{"formula": "AgBC4N4", "sg": "P-43m, no. 215", "xc": "r²SCAN+D3(BJ)", "calculated widest gap near the Fermi level [eV]": 4.597, "calculated gap between filled and empty levels [eV]": 4.597}
{"formula": "Ti4Rh3Co", "sg": "P4/mmm, no. 123", "xc": "r²SCAN", "remark": "doubtful", "spin polarisation near the Fermi level [%]": 6.40}
{"formula": "Sc4ZrNi5(101)", "sg": "P4/mmm, no. 123", "case": "film thickness 9.2 Å", "xc": "HSE12s", "remark": "doubtful: it includes the strain energy of another functional's geometry", "surface energy [J/m2]": 1.8}
{"formula": "HfGeN2O", "sg": "Cm, no. 8", "case": "C substitutional on N (next to 2 Ge and 1 Hf), substituted fraction x = 1/14", "xc": "HSE06", "lattice constant a [Å]": 3.244, "lattice constant b [Å]": 5.409, "lattice constant c [Å]": 5.914, "mean distance from the doped site to its 3 nearest neighbours [Å]": 2.050, "change in volume per atom [%]": 0.964}
{"formula": "LiAgSO4", "sg": "I-4, no. 82", "xc": "PBEsol", "bulk modulus [GPa]": 49}
{"formula": "HfMn8Al3", "sg": "P3m1, no. 156", "case": "In substitutional on Al (next to 3 Al, 1 Hf and 12 Mn), substituted fraction x = 1/9", "xc": "PBEsol", "density of states within about 0.4 eV of the Fermi level [states/eV per atom]": 1.049, "spin polarisation near the Fermi level [%]": 2.28, "net spin moment of the cell [μB]": 1.696, "largest spin moment on one atom [μB]": 0.820}
{"formula": "AgAl(001)", "sg": "Fd-3m, no. 227", "case": "film thickness 10.0 Å", "xc": "r²SCAN+D4", "calculated band gap [eV]": 0.0}
{"formula": "Sc4C3", "sg": "I-43d", "xc": "HSE06", "Poisson's ratio (Hill average)": 0.242, "longitudinal speed of sound in a polycrystal [km/s]": 7.598, "transverse speed of sound in a polycrystal [km/s]": 4.435, "elastic Debye temperature [K]": 618.1}
{"formula": "ZrCoGe(001)", "sg": "P4/nmm, no. 129", "case": "film thickness 6.4 Å", "xc": "TM", "work function [eV]": 2.9}
{"formula": "Hf2TaS5Te", "sg": "P3m1, no. 156", "xc": "TASK", "density of states within about 0.4 eV of the Fermi level [states/eV per atom]": 0.290}
{"formula": "cubic Nb3Sn", "case": "Ti substitutional on Nb, substituted fraction x = 1/24", "xc": "PBEsol", "remark": "doubtful: the cells may differ in a second way, such as a distortion that only some of them made, so their differences needn't come from the stated change", "substitution energy [eV]": -0.2}
{"formula": "IrCuZnGa(100)", "sg": "I-4m2, no. 119", "case": "film thickness 9.5 Å", "xc": "r²SCAN+SOC", "surface energy [J/m2]": 1.6}
{"formula": "ordered In0.625Ga0.375As", "sg": "P3m1, no. 156", "case": "neutral Ga-on-In antisite defect (site 3 of 3), 32-atom simulation cell, with respect to the elemental phases", "xc": "HSE06", "remark": "doubtful: it includes the strain energy of another functional's geometry", "formation energy [eV]": -0.1}
{"formula": "L12 CrCo3", "sg": "Pm-3m, no. 221", "xc": "r²SCAN", "density of states within about 0.4 eV of the Fermi level [states/eV per atom]": 1.276}
{"formula": "YZrZn2(110)", "sg": "Fm-3m, no. 225", "case": "film thickness 7.2 Å", "xc": "PBEsol", "work function [eV]": 3.8}
{"formula": "NbIr", "case": "film, in (001) orientation,, thickness of about 10 Å, with substitution of the outermost Nb by Hf", "xc": "vdW-DF", "density of states within about 0.2 eV of the Fermi level [states/eV per atom]": 0.791}